r²SCAN+rVV10 gives Sr₂In₂O₅ (100) (Ima2) with an InGaP₂ (100) (P-4m2) [zincblende (110)] overlayer a work of separation of 1.47 J/m² and an interface dipole of 2.07 eV.
r²SCAN+rVV10 gives MgMoO₄ (110) (C2/m) with a Si₃Ge (210) (P-4m2) [diamond structure (310)] overlayer a work of separation of 0.65 J/m² and an interface dipole of 1.54 eV.
r²SCAN+rVV10 predicts that TaO₂ (100) (P4₂/mnm) with a Mo₂C (010) (Pbcn) overlayer has a work of separation of 2.71 J/m², a shortest distance across of 2.08 Å and a contact potential of -0.18 eV.
r²SCAN+rVV10 predicts that B₄C (010) (Cm) with a Ti₂GaN (10-11) (P6₃/mmc) overlayer (remark: this method failed a lab check: work of separation) has a work of separation of 3.05 J/m².
r²SCAN+rVV10 predicts that P63/mmc AuSn(10-11) on Pnma Pt2Ge3(100) has a work of separation of 1.89 J/m² and a contact potential of 0.05 eV.
r²SCAN+rVV10 predicts that Cu₃TaS₄ (100) (P-43m) with a Si (100) (Fd-3m) overlayer has a work of separation of 0.53 J/m² and an interface dipole of -0.11 eV.
r²SCAN+rVV10 gives I41md NbP(001) on Fm-3m Pt(111) (remark: the work of separation and contact potential missed their lab checks) a work of separation of 4.03 J/m² and a contact potential of -1.26 eV.
r²SCAN+rVV10 gives P-421m BaTe3(001) on P-43m Cu3TaS4(100) a work of separation of 0.22 J/m² and an interface dipole of -1.16 eV.
r²SCAN+rVV10 predicts that Re(0001) on Mo2C(101) (ζ-Fe2N structure) has a work of separation of 4.35 J/m², a work of adhesion (at most twice the metal's surface energy) of 4.35 J/m² and a contact angle of 67 degrees.
r²SCAN+rVV10 gives Si₃Ge (110) (P-4m2) [diamond structure (100)] with a ZnSnP₂ (100) (I-42d) overlayer, fit 2 a work of separation of 2.37 J/m² and an interface dipole of -1.02 eV.
r²SCAN+rVV10 gives I41/amd Mo2N(101) on C2/c VS4(11-1) (remark: this method failed a lab check: work of separation) a work of separation of 3.24 J/m².
r²SCAN+rVV10 predicts that BaTe₃ (100) (P-42₁m) with a NbP (001) (I4₁md) overlayer (remark: this method failed a lab check: work of separation) has a work of separation of 1.69 J/m².